First-principles data

[r2SCAN+rVV10] methylated amorphous SiO2 (a model of SiOCH), with 2.8 Si-CH3 and 1.4 OH per nm², reaction O-H* + Ge2H6 → O-GeH2(GeH3)* + H2, 1.45 nm² cell (remark: one patch of a glass that a learned potential made; the slab may have a lower form): QTAIM charge of the reacting O atom at the transition state = -1.47 e, QTAIM charge of the reacting Ge atom at the transition state = 1.19 e